ZrOs [Pm-3m], (211) surface
functional: r2SCAN
E_surf: 2.72 J m⁻²

Al3Pd5 [No. 139], (0 0 1) facet
functional: r2SCAN
E_surf: 1.46 J m⁻²

Sc7Ag8PrBa16O32 [No. 139], (3 1 0) facet
functional: r2SCAN
E_surf: 0.90 J m⁻²

Zn2TiGe [No. 123], (2 2 1) facet
functional: PBEsol
E_surf: 1.35 J m⁻²